DFT results

compound & method & remark & barrier height from the adsorbed reactant to the transition state [eV] & apparent activation barrier, referenced to the gas-phase reactant [eV] \\
\hline
RhI$_3$(a) → RhI$_2$(a) + I(a) on the Rh(111) facet & r2SCAN+rVV10//rev-vdW-DF2 & the same calculation in rev-vdW-DF2 missed its lab check; the slab's lower magnetic state isn't used & 0.25 & -7.11 \\